Crystal & Space group & Functional & Electron-phonon resistivity at 300 K [micro-ohm cm] & experiment \\
\hline
ScMg3B8 & Fmmm & r²SCAN & 24 & - \\
trigonal Hf$_3$O & P$\bar{3}$1m & r²SCAN & 52 & - \\
monoclinic Zr$_5$AlSi$_2$N & C2/c & PBEsol & 115 & - \\
hexagonal CaRh$_3$Ga$_2$ & P6/mmm & r²SCAN & 20 & - \\
hexagonal Ca$_2$Cu$_9$Au & P$\bar{6}$m2 & r²SCAN & 7 & - \\
tetragonal NbB$_2$ (niobium diboride) & I4$_1$/amd & r²SCAN & 9 & NbB2 (C32, hexagonal, P6/mmm): resistivity = 12 μΩ cm \\
MgNi3B2 & P6222 & PBEsol & 37 & - \\
LaInTe & P4/nmm & r²SCAN & 64 & - \\